DFT results

At the r²SCAN+rVV10 level, AuBi2Se (space group #166) shows a field gradient Vzz (Bi) of 8.73 ×10²¹ V/m², a field gradient's asymmetry (Bi) of 0.00, a quadrupole coupling size (Bi) of 89.1 MHz, a highest NQR line (Bi) of 14.9 MHz, a field gradient Vzz (Se) of 7.73 ×10²¹ V/m² and a field gradient's asymmetry (Se) of 0.00.
According to r²SCAN, Ti2Cr3Co (space group #166) has a reflectance (450 nm) of 58 %, a reflectance (550 nm) of 61 %, a reflectance (633 nm) of 61 % and a reflectance (650 nm) of 61 %.
According to r²SCAN+U, MgMnInO4 (space group #91) has a mean Bader basin volume (Mg) of 4.6 Å³, a mean Bader basin volume (Mn) of 7.9 Å³, a mean Bader basin volume (In) of 14.3 Å³ and a mean Bader basin volume (O) of 13.5 Å³.
At the r²SCAN level, Ta2Nb8Rh (space group C2/m) shows an energy of formation of -0.10 eV/atom.
According to r²SCAN shifted to the HSE06 gap, RbSeO2Cl (space group #11) has a refractive index at long wavelengths of 1.85, an electronic permittivity of 3.42, a refractive index at 589 nm of 1.98, a birefringence at long wavelengths of 0.489, a birefringence at 589 nm of 0.725 and an onset of direct absorption at 1 per μm of 3.10 eV.
At the r²SCAN level, Sc4Hf2Zr (space group #71) shows a states at the Fermi level of 0.82 per eV per atom.
At the r²SCAN level, La3Rh8Pt (space group R-3m) shows a states at the Fermi level per eV per atom of its element (La 5d) of 0.32, a states at the Fermi level per eV per atom of its element (La 4f) of 0.052, a states at the Fermi level per eV per atom of its element (Rh 4d) of 0.96 and a states at the Fermi level per eV per atom of its element (Pt 5d) of 0.46.
According to r²SCAN+rVV10, Ba3CaTe4 (space group Cmmm) has a mean Bader charge (Ba) of 1.40 e, a mean Bader charge (Ca) of 1.52 e and a mean Bader charge (Te) of -1.43 e.
At the r²SCAN level, Mn3Co2RuAs3 (space group #38) shows a states at the Fermi level per eV per atom of its element (Mn 3d) of 0.38, a states at the Fermi level per eV per atom of its element (Co 3d) of 0.66, a states at the Fermi level per eV per atom of its element (Ru 4d) of 0.70, a states at the Fermi level per eV per atom of its element (As 4s) of 0.038 and a states at the Fermi level per eV per atom of its element (As 4p) of 0.23.
At the r²SCAN level, Cs2NpW3O12 (space group #166) shows an energy of formation of -2.58 eV/atom.
According to r²SCAN+rVV10, Na2SnBr5 (space group #63) has a states at Fermi level with spin-orbit coupling of 0.24 per eV per atom.
At the r²SCAN level, La2SiC (space group #1) shows a mean Bader basin volume (La) of 23.7 Å³, a mean Bader basin volume (Si) of 33.7 Å³ and a mean Bader basin volume (C) of 15.1 Å³.
At the r²SCAN level, CeRuSi (space group #129) shows a unscreened plasma energy of free electrons of 2.87 eV, a least unscreened plasma energy over polarisations of 2.81 eV, a lowest plasmon of 15.60 eV, a sunlight absorbed by an opaque piece of 49 %, a daylight through a 10 nm film of 27 % and a width of hyperbolic range of 0.00 eV.
According to r²SCAN, SrHg2 (space group P6/mmm) has a mean Bader basin volume (Sr) of 20.5 Å³ and a mean Bader basin volume (Hg) of 32.7 Å³.
At the r²SCAN level, SrAg2ZnSn (space group #44) shows a width of hyperbolic range of 0.00 eV and a mean interband ε2 from 800 to 2500 nm of 26.
At the r²SCAN level, La2Au4Al3Si (space group #115) shows an electrons per atom (filled shells, La 5d) of 2.3, a band centre from the Fermi level (filled shells, La 5d) of -2.37 eV, an electrons per atom (filled shells, La 4f) of 0.2, a band centre from the Fermi level (filled shells, La 4f) of -2.00 eV, an electrons per atom (filled shells, Au 5d) of 9.5 and a band centre from the Fermi level (filled shells, Au 5d) of -5.50 eV.
At the r²SCAN level, ordered CuAlSe0.5S1.5 (space group #5) shows an elastic constant (C46) of -0.3 GPa.
At the r²SCAN+U+rVV10 level, MgMn5Br12 (space group C2/m) shows an energy above hull of 0.0 meV/atom and a density of 4.32 g/cm³.
According to r²SCAN+U, SnMoF6 (space group #12) has a magnetisation of 0.16 T.
At the r²SCAN level, Mg2SiO4 (space group #70) shows a bulk modulus of 133 GPa. Experimentally, Mg2SiO4 (forsterite, Pnma) has a bulk modulus of 130 GPa.
At the r²SCAN level, Zr2GeC MAX phase (space group P63/mmc) shows a field gradient Vzz (Zr) of 1.11 ×10²¹ V/m², a field gradient's asymmetry (Zr) of 0.00, a quadrupole coupling size (Zr) of 4.72 MHz, a highest NQR line (Zr) of 1.42 MHz, a field gradient Vzz (Ge) of -21.7 ×10²¹ V/m² and a field gradient's asymmetry (Ge) of 0.00.
At the HSE level, La4Hf3O12 (space group #2) shows a calculated least direct gap of 5.38 eV, a calculated band gap with spin-orbit coupling of 5.26 eV and a calculated least direct gap with spin-orbit coupling of 5.37 eV.
According to r²SCAN, BaLa2Ti3O10 (space group #63) has an energy of formation of -3.57 eV/atom.
According to HSE, Ag6PuF12 (space group #148) has a calculated band gap of 0.00 eV.